Calculations on GaAlPSb (Pmm2) (+2% biaxial strain in the (010) plane) with GGA-PBEsol yield a softest optical mode frequency at q = 0 (negative if unstable) of 75.95 cm-1.
With optB88-vdW, we obtain for zincblende indium phosphide (F-43m, no. 216) (-2.25% strain applied along the [110] axis) a softest optical mode frequency at q = 0 (negative if unstable) of 287.2 cm-1.
Calculations on ThAl (Cmcm) (+1.2% uniaxial strain along [100]) with GGA-PBEsol yield a softest optical mode frequency at q = 0 (negative if unstable) of 78.23 cm-1.
Calculations on LaLuO3 (R-3c) with LDA yield a softest optical mode frequency at q = 0 (negative if unstable) of -122.7 cm-1.
With PET-MAD-S 1.6 (machine-learned potential), we obtain for In4GaAs5 (R3m) a softest optical mode frequency at q = 0 (negative if unstable) of 32.23 cm-1.
With PET-OMAD-S (machine-learned potential), we obtain for trigonal CdHgSe2 (P3m1, no. 156) a softest optical mode frequency at q = 0 (negative if unstable) of 23.66 cm-1.
With GGA-PBE, we obtain for orthorhombic PTaO4 (Cmcm, no. 63) a softest optical mode frequency at q = 0 (negative if unstable) of -179.1 cm-1.
Calculations on trigonal CdMg2Bi2 (P-3m1, no. 164) with GGA-PBEsol yield a softest optical mode frequency at q = 0 (negative if unstable) of 47.81 cm-1.
Calculations on triclinic LiGaMo2O8 (P-1, no. 2) ((010) in-plane biaxial strain of -3.6%) with r²SCAN yield a softest optical mode frequency at q = 0 (negative if unstable) of 81.42 cm-1, an orientationally averaged electronic relative permittivity εr,∞ of 3.724 and a directionally averaged long-wavelength refractive index of 1.930.
With r²SCAN, we obtain for elpasolite dipotassium sodium hexafluoroaluminate a softest optical mode frequency at q = 0 (negative if unstable) of 64.37 cm-1, an orientationally averaged electronic relative permittivity εr,∞ of 1.946, a directionally averaged long-wavelength refractive index of 1.395 and a double refraction (ne − no) of 0.000. When it is measured, the refractive index is 1.376 (elpasolite, at 589 nm).
With PET-OMAD-S (machine-learned potential), we obtain for tetragonal HgMgS2 (P4/mmm, no. 123) a softest optical mode frequency at q = 0 (negative if unstable) of 66.32 cm-1.
With SevenNet-0 (machine-learned potential), we obtain for hexagonal close-packed aluminum a softest optical mode frequency at q = 0 (negative if unstable) of 123.1 cm-1.
Calculations on a sheet of MoS2 (molybdenum disulphide) with r²SCAN yield a softest optical mode frequency at q = 0 (negative if unstable) of 280.8 cm-1.
Calculations on cubic In4Sb3P (P-43m, no. 215) with AM05 yield a softest optical mode frequency at q = 0 (negative if unstable) of 45.13 cm-1.
With GGA-PBE, we obtain for tetragonal Sc3In2N5 (I4/mmm, no. 139) a softest optical mode frequency at q = 0 (negative if unstable) of 94.76 cm-1.
Calculations on trigonal Cd4SSe2Te (P3m1, no. 156) with PET-OMat-S (machine-learned potential) yield a softest optical mode frequency at q = 0 (negative if unstable) of 26.65 cm-1.
Calculations on tetragonal Cu2TlGaS4 (I-4, no. 82) with LDA yield a softest optical mode frequency at q = 0 (negative if unstable) of 68.75 cm-1.
Calculations on rhombohedral PbHgSeTe (R3m, no. 160) with LDA yield a softest optical mode frequency at q = 0 (negative if unstable) of 65.75 cm-1.
Calculations on tetragonal Sr2HfNbO6 (P4/mmm, no. 123) with SevenNet-l3i5 (machine-learned potential) yield a softest optical mode frequency at q = 0 (negative if unstable) of 31.98 cm-1.
Calculations on tetragonal Ag2Mg2CS (P4mm, no. 99) with PET-MAD-S 1.6 (machine-learned potential) yield a softest optical mode frequency at q = 0 (negative if unstable) of -82.33 cm-1.
With r²SCAN, we obtain for monoclinic GeSi3 (P2/m, no. 10) (-2.4% (100) biaxial strain, out-of-plane dimension fixed) a softest optical mode frequency at q = 0 (negative if unstable) of 83.97 cm-1.
With LDA, we obtain for wurtzite cadmium selenide a softest optical mode frequency at q = 0 (negative if unstable) of 31.55 cm-1.
Calculations on trigonal ScIn3N4 (P3m1, no. 156) with SevenNet-l3i5+D3(BJ) (machine-learned potential) yield a softest optical mode frequency at q = 0 (negative if unstable) of 62.58 cm-1.
Calculations on hexagonal NaRu3Si2 (P6/mmm, no. 191) with PET-OMat-S (machine-learned potential) yield a softest optical mode frequency at q = 0 (negative if unstable) of -111.4 cm-1.